Computed values

When the reaction Cu(dmap)2* → Cu(dmap)* + dmap* on Al-terminated θ-CuAl2(001) precovered with 10.9 O per nm² (1.83 nm² cell, dmap: 1-dimethylamino-2-propoxide) is calculated with rev-vdW-DF2 (remark: the layer has a lower arrangement that the search missed; the surface itself rearranges; the layer rearranges into a higher form than its reference, and a lower one may exist), the d$_{TS}$(Cu-O), breaking bond is 3.32 Å, the imaginary frequency of the transition state (magnitude, rigid slab) is 43 cm^-1, the net charge on the adsorbate at the saddle point (Bader partitioning) is -2.13 e and the ZPVE correction to the forward barrier height is 0.03 eV.